Ca2AuIn7 in P-4m2 | r²SCAN | mass density 6.72 g/cm^3